Calculated properties

the first transition state in the aqueous oxidation of the Ge-Si bond of GeH(OH)2-SiH3 (a cluster model of SiGe) by ClO⁻, 3 further explicit waters, etchant at 1 mol/L, multistep oxidation; at this point: Si-O forms by B3LYP-D4/C-PCM → Ge(central)–Si(leaving) bond length 2.414 Å, imag. freq. (abs. value) 61 cm⁻¹
the first intermediate in the aqueous cleavage of the Ge-Si bond of GeH2(SiH3)-SiH3 (a cluster model of SiGe) by F⁻, 6 further explicit waters, etchant at 1 mol/L, direct path with no adduct; at this point: with the bond broken and a new group on the center by B3LYP-D4/C-PCM → Ge(central)–Si(leaving) bond length 3.491 Å, internuclear separation R(Ge–F) of the new bond 1.872 Å, angle between the newly bound group and the leaving group at the reaction center 161 deg
the second transition state in the aqueous oxidation of the Ge-Si bond of Ge(OH)F2-SiH3 (a cluster model of SiGe) by H2O2, 3 further explicit waters, etchant at 1 mol/L, multistep oxidation; at this point: H transfer by B3LYP-D4/C-PCM → Ge(central)–Si(leaving) bond length 5.379 Å, imag. freq. (abs. value) 588 cm⁻¹
TS2 (aqueous Ge–Si cleavage by OH⁻, GeH2(SiH3)-SiH3 cluster model of SiGe), 4 further explicit waters, etchant at 1 mol/L, direct path with no adduct; at this point: H transfer by B3LYP-D4/C-PCM → Ge(central)–Si(leaving) bond length 4.126 Å, imag. freq. (abs. value) 1176 cm⁻¹